DFT results

Ba5Co5O14 (#5) by r²SCAN+U → heat of formation -1.99 eV atom⁻¹
SrAl2GeO6 (#15), point defect Li_{Sr} by r²SCAN with HSE06 band edges (remark: further charges may be stable) → number of unpaired electrons (q = 0) 1, number of unpaired electrons (q = -1) 0.00
HfZrO4 (#115), point defect H_{i} by DD-RSH-CAM → transition level (+1/−1) above Ev 4.70 eV, transition level (+1/−1) below Ec 2.24 eV
AgMg2InS4 (#121), (101) surface plane, top layer half a layer of Ag, then S, from the bulk band edges by r2SCAN → EA 4.04 eV
Sr2TaN3 (Cmc21), W on Ta's site, in the growth that favours it most by r²SCAN with HSE06 band edges (remark: further charges may be stable) → formation energy (charge +1, Fermi level at VBM) -1.73 eV, formation energy (charge 0, Fermi level at VBM) 0.92 eV, formation energy (charge -1, Fermi level at VBM) 4.50 eV
half-Heusler HfCoSb, point defect C_{Sb} by r²SCAN with HSE06 band edges → zero-phonon transition energy for electron capture by the q = 0 defect 1.08 eV, relaxation energy E_rel (electron capture, initial charge 0) 0.32 eV, average phonon energy for electron capture in charge state 0 19 meV, Huang–Rhys factor (lower bound) for electron capture in the 0 charge state 16.6, classical electron capture barrier ΔEb (initial charge 0) 0.44 eV, luminescence band maximum for radiative capture of an electron by the defect with charge 0 0.76 eV
CuBSeS (#24), (011) surface plane, top layer Cu, then Se, from the bulk band edges by HSE06 → IP 5.36 eV
alpha-Al2O3, nearest-neighbor Hf_{Al}–V_{O} pair by HSE06 → triple donor level (+3/+2) above Ev 2.57 eV, triple donor level (+3/+2) below Ec 5.54 eV, double donor level (+2/+1) above Ev 3.32 eV, double donor level (+2/+1) below Ec 4.79 eV, donor level (+1/0) above Ev 5.46 eV, donor level (+1/0) below Ec 2.65 eV
Rb2Pt3S4 (#69), point defect P_{S}, optimal growth conditions for forming the defect by r²SCAN+rVV10 with HSE06 band edges → formation energy (charge +1, Fermi level at VBM) 0.93 eV, formation energy (charge 0, Fermi level at VBM) 1.34 eV, formation energy (charge -1, Fermi level at VBM) 2.25 eV
La3AlCrS7 (#4), (001) surface plane, top layer S, then S and La by r2SCAN → specific surface energy 0.76 J m-2
Sr3As4 (#43), point defect N_{As}, 16b site (0.09, 0.33, 0.48), under growth conditions most favorable to the defect by r²SCAN+rVV10 with HSE06 band edges → formation energy (charge +1, Fermi level at VBM) 2.18 eV, formation energy (charge 0, Fermi level at VBM) 2.41 eV, formation energy (charge -1, Fermi level at VBM) 4.46 eV, formation energy (charge -2, Fermi level at VBM) 5.66 eV
Y3CuO6 (#2), point defect Cu_{i}, in equilibrium with the host's decomposition products by r²SCAN with HSE06 band edges (remark: further charges may be stable) → defect formation energy at mid-gap 2.16 eV